DFT results

1. Ca$_2$Rh$_3$In in R$\bar{3}$m: r2SCAN meta-GGA current spin polarization (I$_{maj}$ − I$_{min}$)/(I$_{maj}$ + I$_{min}$) 0.00 %, ω$_p$,min over all directions 3.62 eV, highest Drude plasma frequency along any direction 4.24 eV, ρλ 16.3 10⁻¹⁶ Ω m², ρ$_{0λ}$ along the optimal transport axis 15.1 10⁻¹⁶ Ω m², ρλ figure of merit along the least favorable axis 16.9 10⁻¹⁶ Ω m²
2. MgHf$_3$N$_4$ in C2/m: r2SCAN meta-GGA total magnetic moment per atom 0.00 μ_B/atom
3. wolframite-type ScTaO4 in P2/c: HSE06 hybrid DFT computed smallest direct band-gap energy E$_g$,dir 5.81 eV
4. Cs$_2$PaF$_7$ in C2/c, (001) face: r2SCAN meta-GGA surface energy σ 0.20 J m-2
5. Mn2GaGe in I4mm: r2SCAN meta-GGA largest atomic magnetic moment 3.52 μB, spontaneous magnetization 0.01 T, magnitude of the spin polarisation P at the Fermi energy 29 %
6. Mg$_2$Ge$_3$O$_8$ in C2/m: r2SCAN+rVV10 with the gap of HSE06, with independent particles 633 nm k value of the film 0.00, film RI at 633 nm 1.80
7. beta-NaFeO2-type LiInS$_2$: DD-RSH-CAM with spin-orbit coupling offset of the lowest direct gap above the band gap calculated with DD-RSH-CAM 0.00 eV
8. GaNb$_3$N$_4$ in Pm$\bar{3}$m: r2SCAN meta-GGA volume-normalized absorption cross-section of a small spherical particle in water, averaged over λ = 700–1350 nm 1.24 μm² per μm³, volume-normalized absorption cross-section of a small spherical particle in water, averaged over λ = 400–700 nm 37.5 μm² per μm³
9. SrHg$_2$Se$_2$S in Cmc2$_1$: DD-r2SCANH with spin-orbit coupling computed energy band gap 1.84 eV
10. NaZn$_3$Ga$_2$ in P6/mmm: r2SCAN, with independent particles 365 nm k value of the film 3.64, film RI at 365 nm 1.43
11. Zr3AlC in Pm-3m: r2SCAN meta-GGA bulk modulus B$_0$ 142 GPa
12. wurtz-kesterite Ag$_2$ZnSiS$_4$, (10$\bar{2}$) face: r2SCAN meta-GGA surface energy σ 0.45 J m-2
13. Sr$_3$Fe$_2$O$_5$ in Immm: r2SCAN+U ρ$_{calc}$ 5.18 g cm⁻³, E$_{compound}$ − E$_{competing}$ phases 15 meV per atom
14. Y$_3$NiZn$_3$Ge$_2$ in P$\bar{6}$2m: r2SCAN meta-GGA average volume per atom 18.9 Å3/atom
15. MgSb4O9 in P2/c: HSE06 hybrid DFT average volume per atom 13.2 Å3/atom
16. ZrTe4 in P21/m: r2SCAN+rVV10 computed isolated monolayer bandgap 0.52 eV
17. V$_6$CrGe in Pm$\bar{3}$: r2SCAN meta-GGA formation enthalpy -0.19 eV atom⁻¹
18. ordered Mg$_{0.75}$Cd$_{0.25}$S in P$\bar{4}$3m: r2SCAN+rVV10 formation enthalpy -1.43 eV atom⁻¹
19. perovskite TmVO$_3$: r2SCAN meta-GGA average volume per atom 10.9 Å3/atom
20. Nb$_2$CS MAX phase: r2SCAN meta-GGA relative width of the superconducting gap distribution on the Fermi surface in r2SCAN, with any spin-orbit coupling correction 25 %, clean-limit London penetration depth (r2SCAN, with any spin-orbit correction) 55 nm, ξ$_{clean}$ (r²SCAN, incl. spin-orbit coupling correction, if any) 31 nm, λ⟨ω²⟩ 712 meV², logarithmic average phonon frequency ω$_{log}$ in r2SCAN, including any spin-orbit correction 19.7 meV
21. ScIn$_2$Se$_4$ in R$\bar{3}$m, (0001) face: r2SCAN+rVV10 surface energy σ 0.15 J m-2
22. YAl$_2$Si$_2$ in P$\bar{3}$m1: r2SCAN meta-GGA ρ$_{calc}$ 3.30 g cm⁻³, E$_{compound}$ − E$_{competing}$ phases -12 meV per atom, energy of cohesion 4.54 eV atom⁻¹, density of states at the Fermi level 0.31 per eV per atom
23. Ca$_2$FeO$_3$Br in P4/nmm: HSE06, on the structure from r2SCAN, of the electrons alone, at long wavelengths n$_{max}$ − n$_{min}$ 0.101, refr. index 1.975
24. Sr2FeTaO6 in P21/c: r2SCAN+U r2SCAN+U BTE phonon MFP at 50% thermal conductivity accumulation at room temperature 4.1 nm, Γ$_{4ph}$/Γ$_{total}$ of heat-carrying phonons at room temperature (r2SCAN+U, BTE) 14.7 %
25. Sc$_3$CuGa$_3$ in C2/m: r2SCAN meta-GGA shear modulus 56 GPa, Young's modulus (Y) 139 GPa
26. SrO$_2$ in I4/mmm: r2SCANh computed smallest direct band-gap energy E$_g$,dir 4.33 eV, computed band gap with SOC 4.32 eV, ρ$_{calc}$ 4.79 g cm⁻³, E$_{compound}$ − E$_{competing}$ phases 7 meV per atom [experimental value: density = 4.78 g/cm³]
27. CuZn3InS5 in P1: r2SCANh formation enthalpy -0.88 eV atom⁻¹
28. HfW in Pm$\bar{3}$m: r2SCAN meta-GGA average volume per atom 18.3 Å3/atom
29. cubic Laves phase YCo2 in Fd-3m, (311) surface: r2SCAN meta-GGA surface energy σ 1.48 J m-2
30. HoPd5As in P4/mmm: r2SCAN meta-GGA (remark: 4f levels left out) computed energy band gap 0.00 eV
31. Bi$_3$AsS$_3$ in R3m, temperature: 300: Boltzmann equation in r2SCAN+rVV10 mean phonon Γ/ω at room temperature (r2SCAN BTE) 2.88 %, wave-like tunneling fraction of the lattice thermal conductivity at room temperature from the Boltzmann transport equation with r2SCAN 6.72 %
32. ZnIn$_2$SnO$_6$ in R3, (10$\bar{1}$7) face: r2SCAN+rVV10 surface energy σ 1.42 J m-2